Ni4MnGe (C2/m), (1 0 0) slab, 7.5 Å thick film
functional: HSE06
density of states within about 0.2 eV of the Fermi level: 0.206 states/eV per atom
spin polarisation near the Fermi level: -13.04 %
largest spin moment on one atom: 3.909 μB

Cu2GeSTe2 (Cm)
functional: PBEsol
density of states within about 0.4 eV of the Fermi level: 0.307 states/eV per atom

monoclinic BaCO3 (P21/m), B substitutional on C, 1 out of 8
functional: DSH
computed gap between filled and empty levels: 5.345 eV
net spin moment of the cell: 1 μB
largest spin moment on one atom: 0.406 μB

Sc2FeAl4Si2 (I4/mmm), neutral Al vacancy, 36-atom cell, from the pure elements
functional: r2SCAN+rVV10
formation energy: 2.43 eV

Ca5Sr4Ba4 (I4/m), (1 0 1) slab, 5.5 Å thick film
functional: HSE06
work function: 2.36 eV

Ti2PdN (P63/mmc)
functional: PBEsol
bulk modulus: 205 GPa

ordered InP0.25As0.75 (R-3m)
functional: MACE-MPA-0 (machine-learned potential)
lowest optical phonon at the zone centre (negative if imaginary): 48.64 cm⁻¹

Cs2MnCl4 (C2/m)
functional: r2SCAN
lattice constant a: 7.250 Å
lattice constant b: 7.252 Å
lattice constant c: 9.209 Å

LuB12 (Fm-3m), (0 0 1) slab, 11.1 Å thick film
functional: MS1
work function: 5.37 eV
expt.: LuB12 (phase not stated): work function 4.3 eV (compact sample, effective value at 1900 K, thermionic emission)

L12 Mn3Sb
functional: MACE-MPA-0 (machine-learned potential)
volume: 14.1 Å³ per atom

Ni2Cu4Pt (P-1)
functional: LDA
density of states within about 0.4 eV of the Fermi level: 0.885 states/eV per atom

UCuGa (P63/mmc), (10-10) surface, 7.9 Å film
functional: r2SCAN
computed band gap: 0.00 eV

ZrFe2SrO6 (Pmn21), (0 1 0) slab, 11.0 Å thick film
functional: PBEsol
remark: not the ground state
mean distance to the nearest neighbour: 1.984 Å
distance between the film's outermost nuclei: 9.765 Å
shortest distance between two atoms: 1.860 Å

Al3NiCeSi (Cm)
functional: LDA
remark: doubtful: it includes the strain energy of another functional's geometry
energy of mixing from CeNiAl4 and CeNiSi4 in the Cmcm structure: -24.78 meV/atom

Nb5Bi (Cmmm), (100) surface, 4.6 Å film
functional: r2SCAN+SOC
work function: 4.27 eV

CeTe2 (P4/nmm)
functional: PBEsol
lattice constant a: 4.443 Å
lattice constant c: 8.871 Å
expt.: a = 4.52, c = 9.12 Å (Cu2Sb type)